DFT results

monoclinic Cu$_2$H$_2$OS in Pm, No. 6, point defect As$_\text{S}$, under +0.8% of biaxial strain in the (001) plane (on the ordered crystal's own axes), 1 in 4
functional: DFT-PBE
cell parameter a: 4.328 Å
b: 3.790 Å
lattice parameter c: 4.407 Å
avg. dopant–NN distance: 1.561 Å
relative variation of the volume per atom: 1.234 %

Ta3Ga2 in P4/mbm, Si substituting for Ga, 12.5% Si
functional: DFT-PBE
cell parameter a: 6.876 Å
lattice parameter c: 3.519 Å
mean dopant-site bond length (CN = 9): 2.640 Å
relative variation of the volume per atom: -0.706 %

Sn2SiGe3 in P3m1
functional: DFT-PBE
cell parameter a: 4.249 Å
lattice parameter c: 10.43 Å

orthorhombic HfSiTe$_4$ in Cmc2$_1$, No. 36
functional: DFT-PBE
cell parameter a: 3.989 Å
b: 16.88 Å
lattice parameter c: 10.93 Å
ρ: 6.469 g/cc
average nearest-neighbor distance: 2.705 Å
minimum atomic pair distance r$_{min}$: 2.636 Å

monoclinic ordered AgIn$_{0.5}$Ga$_{0.5}$Se$_2$ in C2, No. 5, under +2.4% of biaxial strain in the (110) plane
functional: DFT-PBEsol
cell parameter a: 8.263 Å
b: 11.80 Å
lattice parameter c: 5.987 Å

trigonal SnCdPbTe$_3$ in P3m1, No. 156
functional: DFT (r2SCAN)
cell parameter a: 4.486 Å
lattice parameter c: 10.92 Å

RuIr3O8 in Cmmm
functional: DFT-PBE
cell parameter a: 6.412 Å
b: 6.414 Å
lattice parameter c: 6.349 Å

WSSe in P3m1
functional: PBE+D3(BJ)
cell parameter a: 3.213 Å
lattice parameter c: 24.90 Å

luzonite-type In$_{0.25}$Ga$_{0.75}$As, point defect Zn$_\text{Ga}$, 1 in 12
functional: DFT (r2SCAN)
cell parameter a: 5.774 Å
mean dopant-site bond length (CN = 4): 2.457 Å
relative variation of the volume per atom: -0.261 %

ordered SnS$_{1.4}$Se$_{0.6}$, sheet
functional: DFT-PBEsol
cell parameter a: 3.695 Å
b: 31.93 Å
average nearest-neighbor distance: 2.594 Å
vertical distance between the top and bottom atoms: 3.352 Å
Sn–neighbour distance averaged over the 6 closest atoms: 2.612 Å

GaIn$_5$S$_6$, sheet
functional: DFT-PBEsol
cell parameter a: 6.578 Å
vertical distance between the top and bottom atoms: 5.061 Å

hexagonal La$_2$O$_3$, point defect N$_\text{O}$ (4-fold site), 1 in 18
functional: DFT-PBEsol
cell parameter a: 3.911 Å
lattice parameter c: 6.028 Å
mean dopant-site bond length (CN = 4): 2.400 Å
relative variation of the volume per atom: 0.213 %

cubic RuIn in Pm-3m, No. 221
functional: DFT-PBEsol
cell parameter a: 3.183 Å

zincblende AlAs, point defect Si$_\text{Al}$, 1 in 27
functional: DFT-PBE
cell parameter a: 5.729 Å
mean dopant-site bond length (CN = 4): 2.439 Å
relative variation of the volume per atom: -0.393 %

MgAgSb in I-4m2, Se substituting for Sb, under +1.2% of biaxial strain in the (001) plane, 1 in 8
functional: DFT-PBEsol
cell parameter a: 4.631 Å
lattice parameter c: 6.334 Å
mean dopant-site bond length (CN = 4): 2.831 Å
relative variation of the volume per atom: -0.520 %

rhombohedral ordered In$_{0.6}$Ga$_{0.2}$Al$_{0.2}$N in R3m, No. 160, point defect Ge$_\text{Ga}$, 1 in 4
functional: DFT-PBE
cell parameter a: 3.411 Å
lattice parameter c: 42.24 Å
mean dopant-site bond length (CN = 4): 1.979 Å
relative variation of the volume per atom: 0.650 %

orthorhombic ordered WGe$_{0.75}$Si$_{1.25}$ in Amm2, No. 38, point defect Al$_\text{Ge}$ (site 2 of 3), 1 in 6
functional: DFT (r2SCAN)
cell parameter a: 3.246 Å
b: 6.499 Å
lattice parameter c: 15.94 Å
mean dopant-site bond length (CN = 10): 2.673 Å
relative variation of the volume per atom: -0.123 %

TiO2 in Pnma, N substituting for O (2-fold site), 1 in 16
functional: DFT-PBE
cell parameter a: 6.074 Å
b: 3.806 Å
lattice parameter c: 8.935 Å
mean dopant-site bond length (CN = 2): 1.896 Å
relative variation of the volume per atom: 1.199 %

triclinic AlGa$_3$In$_2$Sb$_6$ in P1, No. 1
functional: DFT (r2SCAN)
cell parameter a: 4.444 Å
b: 7.713 Å
lattice parameter c: 11.75 Å

orthorhombic ordered Sn$_{0.75}$Ge$_{0.25}$O$_2$ in Immm, No. 71
functional: DFT-PBEsol
cell parameter a: 6.270 Å
b: 6.630 Å
lattice parameter c: 6.646 Å

trigonal ordered Cd$_{0.5}$Mg$_{0.5}$O in P3m1, No. 156
functional: DFT-PBE
cell parameter a: 3.439 Å
lattice parameter c: 5.679 Å

PtFe in C2/m
functional: DFT-PBE
cell parameter a: 4.725 Å
b: 2.728 Å
lattice parameter c: 4.656 Å

trigonal GaAl$_5$N$_6$ in P3m1, No. 156, point defect C$_\text{N}$ (site 6 of 6), 1 in 24
functional: DFT-PBEsol
cell parameter a: 3.130 Å
lattice parameter c: 15.13 Å
mean dopant-site bond length (CN = 4): 1.952 Å
relative variation of the volume per atom: 0.773 %

orthorhombic TlCl in Cmcm, No. 63, point defect Pb$_\text{Tl}$, under -0.5% of biaxial strain in the (100) plane, 25% Pb
functional: DFT-PBEsol
cell parameter a: 4.206 Å
b: 11.81 Å
lattice parameter c: 4.640 Å
mean dopant-site bond length (CN = 9): 3.329 Å
relative variation of the volume per atom: -0.353 %